La₂O₂Si (space group I4/mmm) by HISS+SOC => density of states within about 0.2 eV of the Fermi level 0.240 states/eV per atom
Pt2Pd3Cu (space group P4/mmm), -0.8% uniaxial strain along [100] by DFT-PBEsol => volume 14.1 Å³/atom